Task: estimate the GGA-PBEsol result for PbGeSi4N8 (I-4).
Answer: electron band mass 0.40 m_e

Q: What does RS-DDH give for ordered AlP0.4As0.6 (I-4m2)?
A: The reflectance (589 nm) is 24.06 %, the real part of the complex refractive index at 589 nm is 2.925, the absorption index k at 589 nm is 0.000, the real part of the complex refractive index at 193 nm is 2.054 and the absorption index k at 193 nm is 3.034.

Q: What does GGA-PBEsol give for Y2CoMoO6 (R-3) (remark: not the ground state)?
A: The net magnetization is 0.30 Bohr magnetons per atom.

Task: estimate the PET-OMat-S+D3(BJ) (machine-learned potential) result for GeGaBiSe (P3m1).
Answer: volume 27.7 Å^3/atom

Q: What does AM05 give for galena (PbS) (+0.5% (110) biaxial strain)?
A: The energy difference ΔE with respect to the unstrained lattice is 0.442 meV atom⁻¹ and the average in-plane stress (tensile positive) is 0.532 GPa.

Q: What does GGA-PBEsol give for Ag7Zr6F31 (R-3) (+1% uniaxial strain along [11-20], other dimensions held)?
A: The calculated electronic band gap is 2.64 eV.

Q: What does BEEF-vdW give for zirconium vanadium nickel germanide (ZrVNi2Ge4) (P4mm)?
A: The N(E) within ~0.2 eV of E_F is 0.699 states/eV per atom, the spin polarization near E_F is -14.45 % and the maximum site-projected spin moment is 0.531 Bohr magnetons.

Task: estimate the EAM (force field) result for TiCo5 (F-43m).
Answer: G_H 64.32 GPa, E_VRH 170.8 GPa, elastic tensor component C11 230.4 GPa, elastic tensor component C12 133.4 GPa, elastic tensor component C44 77.68 GPa and polycrystalline Poisson's ratio ν (Hill average) 0.328

Q: What does LDA+SOC give for YbPd2Pt (P4/mmm) (remark: doubtful: the average over energy may be far from the value at the Fermi level itself, and can even change the other way)?
A: The N(E) within ~0.2 eV of E_F is 4.386 states/eV per atom.

Task: estimate the mBEEF result for V2Rh2In intermetallic (I4/mmm).
Answer: N(E) within ~0.2 eV of E_F 0.727 states/eV per atom

Q: What does GFN1-xTB (tight binding) give for ordered Si0.5Ge0.25Sn0.25 (P2/m) (+1.5% (010) biaxial strain)?
A: The volume is 25.1 Å^3/atom.

Q: What does PBEsol+D3 give for Rb2Ga2PbSn (P4mm)?
A: The calculated electronic band gap is 0.00 eV.

Task: estimate the r2SCAN-L result for scandium iridium oxide (Sc3IrO6) (R-3).
Answer: calculated minimum direct band gap 2.258 eV

Q: What does MACE-MPA-0 (machine-learned potential) give for ordered Hf0.5Ti0.5MoN (Pm)?
A: The K_0 is 230 GPa.

Task: estimate the r2SCAN+rVV10 result for C26H26S2 (P-1) (pressurized to 2 GPa) (remark: doubtful).
Answer: harmonic mean of the directional hole effective masses 1.394 m_e

Q: What does r2SCAN+rVV10 give for Y8C2BiPb3 (Amm2) ((001)-plane biaxial strain: +1.6%, cell clamped out of plane)?
A: The N(E) within ~0.4 eV of E_F is 0.430 states/eV per atom.